First-principles data

Calculations on monoclinic Nb2PdSe2Te4 (space group Cm) with r2SCAN (remark: doubtful: it includes the strain energy of another functional's geometry) yield a mixing energy relative to PdNb2Se6 and PdNb2Te6 in the C2/m structure of 1.804 meV atom⁻¹.